First-principles data

crystal & symmetry & case & functional & ε_⊥ (normal to the (112̄0) plane) [%] \\
\hline
C14 Laves phase TiFe₂ & - & +1% biaxial strain in the (11-20) plane & GGA-PBEsol & -0.929 \\
wurtzite HgTe & P63mc & +1.5% biaxial strain in the (11-20) plane & LDA & -1.535 \\
Al₂PBi & #156 & +2.4% biaxial strain in the (11-20) plane & GGA-PBEsol & -1.609 \\
GaAl₂As₃ & #156 & -1% biaxial strain in the (11-20) plane & r²SCAN & 0.581 \\